DFT results

| crystal | space group | case | method | result |
|---|---|---|---|---|
| tetragonal Hg$_{4}$S$_{2}$SeTe | I$\bar{4}$, no. 82 | - | LDA | minimum optical phonon frequency ω$_{min}$ at the Γ point (imaginary modes negative) 20.80 cm-1 |
| rhombohedral cobalt silicide (Co$_{3}$Si$_{2}$) | R$\bar{3}$m, no. 166 | - | PBEsol | minimum optical phonon frequency ω$_{min}$ at the Γ point (imaginary modes negative) 79.36 cm-1 |
| tetragonal gold aluminum selenide (AuAlSe$_{2}$) | I$\bar{4}$2d, no. 122 | - | r2SCAN+D3(BJ)-ATM | minimum optical phonon frequency ω$_{min}$ at the Γ point (imaginary modes negative) -27.36 cm-1 |
| cubic hafnium zirconium phosphide (HfZr$_{3}$P$_{4}$) | Pm$\bar{3}$m, no. 221 | - | HSE06 | minimum optical phonon frequency ω$_{min}$ at the Γ point (imaginary modes negative) 94.06 cm-1 |
| cubic lanthanum copper boride (LaCu$_{3}$B) | Pm$\bar{3}$m, no. 221 | - | PBEsol | minimum optical phonon frequency ω$_{min}$ at the Γ point (imaginary modes negative) -122.5 cm-1 |
| half-Heusler VCoSn | F$\bar{4}$3m, no. 216 | - | LDA | minimum optical phonon frequency ω$_{min}$ at the Γ point (imaginary modes negative) 234.7 cm-1 |
| tetragonal rubidium sodium lithium selenide (RbNaLi$_{2}$Se$_{2}$) | P4mm, no. 99 | - | PBEsol | minimum optical phonon frequency ω$_{min}$ at the Γ point (imaginary modes negative) 74.95 cm-1; direction-averaged optical dielectric constant 4.277; mean long-wavelength refractive index 2.068; Δn (n$_{e}$ − n$_{o}$) -0.056 |
| tetragonal MgYSn$_{2}$ intermetallic | P4/mmm, no. 123 | +0.75% shear strain between [001] and [110] | HSE06 | minimum optical phonon frequency ω$_{min}$ at the Γ point (imaginary modes negative) 85.03 cm-1 |